DFT results

1. amorphous Ga2O3, Ga atom (bonded to 5 O; 3.93 Å from the defect) at an O vacancy holding one H (charge -1; as H on metal; the missing O was bonded to 4 Ga; nearest metals Ga at 1.9 Å, Ga at 2.1 Å, Ga at 2.2 Å, Ga at 2.3 Å and Ga at 3.2 Å): r²SCAN (remark: such values missed their lab check; a learned potential made the glass; metals trap two of the electrons, and in HSE06 such forms are almost never as stable as charge +1) ⁷¹Ga quadrupole coupling constant (C_Q) 17.4 MHz, electric-field-gradient (EFG) asymmetry η 0.63
2. low-density amorphous InGaZnO4 (4.75 g/cm³), Ga atom (neighbours O at 1.82, 1.83 and 1.84 Å; H at 1.67 Å; nearest metal Ga at 3.18 Å; 1.67 Å from the defect) at an O vacancy holding one H (charge +1; as H on metal; the missing O was bonded to 2 In and 1 Ga; nearest metals Ga at 1.9 Å, In at 2.1 Å, In at 2.5 Å, Ga at 3.3 Å and In at 3.7 Å): HSE06 on r2SCAN geometries (remark: such values missed their lab check; a learned potential made the glass) ⁷¹Ga quadrupole coupling constant (C_Q) 19.8 MHz, electric-field-gradient (EFG) asymmetry η 0.34